DFT results

1. LiKBr2 [P4/mmm]: PBE+D3(BJ) formation energy per atom -1.7 eV/atom
2. LiInB2C2 [Imm2]: PET-OMAD-S (machine-learned potential) formation energy per atom 0.0 eV/atom
3. Ge2BiSbS5 [R3m, No. 160]: LDA formation energy per atom -0.3 eV/atom
4. ScSbO4 [I-4]: PBEsol formation energy per atom -2.1 eV/atom
5. Zn2AsI [P3m1, No. 156]: PET-OMat-S (machine-learned potential) formation energy per atom -0.2 eV/atom
6. Cd3Se2Te [P6_3mc, No. 186]: PET-OMat-S (machine-learned potential) formation energy per atom -0.6 eV/atom
7. BeCd2Te3 [P3m1, No. 156]: PBE+D3 formation energy per atom -0.3 eV/atom
8. SiSn [Pm-3m, No. 221]: vdW-DF-cx formation energy per atom 0.4 eV/atom
9. tetragonal CaTiO3 [I4/mcm]: SevenNet-l3i5 (machine-learned potential) formation energy per atom -3.1 eV/atom [experimental value: CaTiO3 (β): formation enthalpy -1660.6 kJ/mol (298 K)]
10. GdCu2Sn2 [P4/nmm]: PBE+U formation energy per atom -0.4 eV/atom
11. CdB4Si [Pmmm]: PBEsol formation energy per atom 0.5 eV/atom
12. WMoS6 [P4/mmm, No. 123]: PBEsol formation energy per atom 0.0 eV/atom
13. W2Mo2GeSi7 [P4mm]: WC (remark: doubtful: it includes the strain energy of another functional's geometry) formation energy per atom -0.4 eV/atom
14. TiSiC2 [P3m1, No. 156], ordered, space group P3m1, 12% unlike pairs: PBEsol (remark: doubtful: it includes the strain energy of another functional's geometry) formation energy per atom -0.2 eV/atom
15. InAsO4 [Cmcm]: PBE (remark: doubtful: it includes the strain energy of another functional's geometry) formation energy per atom -1.3 eV/atom [experimental value: InAsO4 (phase not stated): formation enthalpy -233.8 kcal/mol, or -1.69 eV/atom (298 K)]
16. Ta6PbSn [Pm-3, No. 200]: WC (remark: doubtful: it includes the strain energy of another functional's geometry) formation energy per atom 0.1 eV/atom
17. NbMo3Se8 [Imm2]: rev-vdW-DF2 formation energy per atom -0.7 eV/atom
18. NbW2MoS8 [P3m1, No. 156]: LDA (remark: doubtful: it includes the strain energy of another functional's geometry) formation energy per atom -1.1 eV/atom
19. TaNbC2 [P-6m2, No. 187]: vdW-DF-C09 (remark: doubtful: it includes the strain energy of another functional's geometry) formation energy per atom -0.3 eV/atom
20. NaKNbSe2 [P3m1, No. 156]: LDA (remark: doubtful: it includes the strain energy of another functional's geometry) formation energy per atom -0.7 eV/atom
21. NiRuAl2 [P4/mmm, No. 123]: PBEsol formation energy per atom -0.7 eV/atom
22. CsCu4As3 [P4/mmm, No. 123]: PBE formation energy per atom -0.1 eV/atom
23. β-FeSe [P4/nmm, No. 129]: PET-OMat-S (machine-learned potential) (remark: not the ground state; doubtful: it includes the strain energy of another functional's geometry) formation energy per atom -0.3 eV/atom [experimental value: formation enthalpy -75.3 kJ/mol (298 K)]
24. 1T-ZrSe2: rVV10 formation energy per atom -1.3 eV/atom